Calculated properties

| compound | symmetry | method | result |
|---|---|---|---|
| ZrFeSn | No. 189 | r2SCAN+SOC | magnetic anisotropy constant K 0.053 MJ/m³; MAE 0.018 meV per magnetic atom |
| MnRhPt2 | No. 65 | r2SCAN+SOC | magnetic anisotropy constant K 2.24 MJ/m³; MAE 0.82 meV per magnetic atom |
| Mn2Pd3Pt3 | No. 47 | r2SCAN+SOC | magnetic anisotropy constant K 0.82 MJ/m³; MAE 0.30 meV per magnetic atom |
| Fe3Ni3Pd2 | No. 47 | r2SCAN+SOC | magnetic anisotropy constant K 0.41 MJ/m³; MAE 0.042 meV per magnetic atom; anisotropy field B_a 0.72 T; κ (magnetic hardness) 0.50; upper bound on (BH)_max 413 kJ/m³ |
| dicalcium ferrite | No. 55 | r2SCAN+SOC | magnetic anisotropy constant K 0.35 MJ/m³; MAE 0.12 meV per magnetic atom |
| Co2Ni4Zn | C2/m | r2SCAN+SOC | magnetic anisotropy constant K 0.76 MJ/m³; MAE 0.060 meV per magnetic atom; anisotropy field B_a 2.1 T; κ (magnetic hardness) 1.09; upper bound on (BH)_max 160 kJ/m³ |
| Ni9CuGa2 | P4/mmm | r2SCAN+SOC | magnetic anisotropy constant K -0.19 MJ/m³; MAE -0.018 meV per magnetic atom |
| La3MgFe8 | No. 160 | r2SCAN+SOC | magnetic anisotropy constant K 0.070 MJ/m³; MAE 0.011 meV per magnetic atom; anisotropy field B_a 0.18 T; κ (magnetic hardness) 0.30; upper bound on (BH)_max 115 kJ/m³ |
| Li3RuO4 | No. 13 | r2SCAN+SOC | magnetic anisotropy constant K 0.18 MJ/m³; MAE 0.078 meV per magnetic atom |
| MoFe2 Laves phase | P63/mmc | r2SCAN+SOC | magnetic anisotropy constant K -0.40 MJ/m³; MAE -0.049 meV per magnetic atom |
| Ti6IrBi2 | P-62m | r2SCAN+SOC | magnetic anisotropy constant K 1.28 MJ/m³; MAE 0.46 meV per magnetic atom |
| Mn2FeRu | No. 139 | r2SCAN+SOC | magnetic anisotropy constant K 0.76 MJ/m³; MAE 0.082 meV per magnetic atom |
| MnCo2Zn2 | No. 166 | r2SCAN+SOC | magnetic anisotropy constant K -0.19 MJ/m³; MAE -0.025 meV per magnetic atom |
| Co3Ni12Al | P4/mmm | r2SCAN+SOC | magnetic anisotropy constant K 0.44 MJ/m³; MAE 0.034 meV per magnetic atom; anisotropy field B_a 1.2 T; κ (magnetic hardness) 0.80; upper bound on (BH)_max 174 kJ/m³ |
| RhPd12Ag3 | No. 123 | r2SCAN+SOC | magnetic anisotropy constant K -0.11 MJ/m³; MAE -0.16 meV per magnetic atom |
| V4MnGa | P4/mmm | r2SCAN+SOC | magnetic anisotropy constant K 0.065 MJ/m³; MAE 0.0068 meV per magnetic atom |
| NiPt3 | No. 47 | r2SCAN+SOC | magnetic anisotropy constant K 0.78 MJ/m³; MAE 0.28 meV per magnetic atom; anisotropy field B_a 4.6 T; κ (magnetic hardness) 2.32; upper bound on (BH)_max 36 kJ/m³ |
| MnPd14Ag | No. 123 | r2SCAN+SOC | magnetic anisotropy constant K -0.70 MJ/m³; MAE -1.1 meV per magnetic atom |
| GaVF6 | No. 148 | r2SCAN+SOC | magnetic anisotropy constant K -0.24 MJ/m³; MAE -0.14 meV per magnetic atom |
| Ti4FeIr | P4/mmm | r2SCAN+SOC | magnetic anisotropy constant K 0.22 MJ/m³; MAE 0.12 meV per magnetic atom |
| barium manganese carbonate | No. 148 | r2SCAN+SOC | magnetic anisotropy constant K 0.020 MJ/m³; MAE 0.016 meV per magnetic atom |
| CoNbTe2 | No. 64 | r2SCAN+SOC | magnetic anisotropy constant K 0.39 MJ/m³; MAE 0.22 meV per magnetic atom |
| Ti3CrRu4 | No. 123 | r2SCAN+SOC | magnetic anisotropy constant K 0.38 MJ/m³; MAE 0.27 meV per magnetic atom |
| VFeB | Cmcm | r2SCAN+SOC | magnetic anisotropy constant K 0.35 MJ/m³; MAE 0.065 meV per magnetic atom; anisotropy field B_a 1.1 T; κ (magnetic hardness) 0.84 |
| ScTi3Co4 | No. 123 | r2SCAN+SOC | magnetic anisotropy constant K -0.034 MJ/m³; MAE -0.0059 meV per magnetic atom |
| CuMnS4 | No. 14 | r2SCAN+SOC | magnetic anisotropy constant K 0.016 MJ/m³; anisotropy field B_a 0.085 T |
| Fe2Al3 | No. 139 | r2SCAN+SOC | magnetic anisotropy constant K 0.23 MJ/m³; MAE 0.045 meV per magnetic atom |
| Mn3Ni12Si | No. 123 | r2SCAN+SOC | magnetic anisotropy constant K -0.048 MJ/m³; MAE -0.0052 meV per magnetic atom |
| dibarium ferrite | No. 15 | r2SCAN+SOC | magnetic anisotropy constant K 0.070 MJ/m³ |
| Ni2Pd3Cu | No. 123 | r2SCAN+SOC | magnetic anisotropy constant K 0.37 MJ/m³; MAE 0.091 meV per magnetic atom; anisotropy field B_a 2.4 T; κ (magnetic hardness) 1.76; upper bound on (BH)_max 30 kJ/m³ |
| FePdAs | No. 11 | r2SCAN+SOC | magnetic anisotropy constant K 0.70 MJ/m³; MAE 0.19 meV per magnetic atom |
| LiOsCl6 | No. 12 | r2SCAN+SOC | magnetic anisotropy constant K 1.69 MJ/m³; MAE 1.9 meV per magnetic atom |